{"formula": "tris(N,N'-diisopropylformamidinato)yttrium adsorbed on α-cristobalite SiO2(101) with 4.9 single silanols per nm²", "case": "molecularly adsorbed at 0.61 per nm²", "xc": "RPBE-D3//r²SCAN+rVV10", "remark": "the same calculation in r2SCAN+rVV10 missed its lab check", "adsorption energy, negative when adsorption is favourable [eV]": -1.09}
{"formula": "Ru(CH2CHCHCH2)(PhEt) adsorbed on Ru(0001) precovered with 7.5 NH per nm²", "case": "1.59 nm² cell, PhEt: ethylbenzene", "xc": "r²SCAN+rVV10//rev-vdW-DF2", "remark": "the same calculation in rev-vdW-DF2 missed its lab check on clean surfaces", "surface binding energy of the adsorbate, Eb (negative if bound) [eV]": -1.59, "shift in adsorption energy vs. the clean surface (positive if weaker) [eV]": 2.33}
{"formula": "HNMe2 adsorbed on amorphous HfO2 with 6.7 OH per nm²", "case": "molecularly adsorbed at 0.84 per nm²", "xc": "RPBE-D3//r²SCAN+rVV10", "remark": "not checked against measurements; one small patch, and a learned potential made the glass", "adsorption energy, negative when adsorption is favourable [eV]": -1.20}
{"formula": "O2/β-Si3N4(0001) adsorption system with site densities of 6.0 per nm² for OH and 6.0 per nm² for NH", "case": "molecularly adsorbed at 0.67 per nm²", "xc": "RPBE-D3//r²SCAN+rVV10", "remark": "not checked against measurements; the surface is metastable, as it has a lower form", "adsorption energy, negative when adsorption is favourable [eV]": -0.10}
{"formula": "HCl/CoSi2(111) (Si-terminated, Si precoverage 16.1 nm⁻²)", "case": "1.12 nm² of surface per periodic cell", "xc": "r²SCAN+rVV10//rev-vdW-DF2", "remark": "the same calculation in rev-vdW-DF2 missed its lab check on clean surfaces", "surface binding energy of the adsorbate, Eb (negative if bound) [eV]": -0.20, "shift in adsorption energy vs. the clean surface (positive if weaker) [eV]": 0.02}
{"formula": "TiCl4 adsorbed on monolayer WS2 (freestanding)", "case": "molecularly adsorbed at 0.72 per nm²", "xc": "HSE06-D3//r²SCAN+rVV10", "remark": "not checked against measurements", "adsorption energy, negative when adsorption is favourable [eV]": -0.74}
{"formula": "SiCl4 adsorbed on fluorinated α-Al2O3(0001), with 15.3 bridging F per nm²", "case": "coverage 0.73 per nm², intact", "xc": "RPBE-D3//r²SCAN+rVV10", "remark": "not checked against measurements", "adsorption energy, negative when adsorption is favourable [eV]": -0.34}
{"formula": "W(110) with adsorbed HfCl4 and no other surface species or termination layer", "case": "molecularly adsorbed at 0.88 per nm²", "xc": "vdW-DF2", "remark": "the same calculation in r2SCAN+rVV10 missed its lab check", "adsorption energy, negative when adsorption is favourable [eV]": -1.67}